{"compound": "Al5PSb4", "space_group": "I-4", "method": "DFT (PBEsol)", "lattice constant a [Å]": 9.499, "lattice constant c [Å]": 6.014, "density [g/cm³]": 3.996, "mean distance to the nearest neighbour [Å]": 2.524, "shortest distance between two atoms [Å]": 2.397}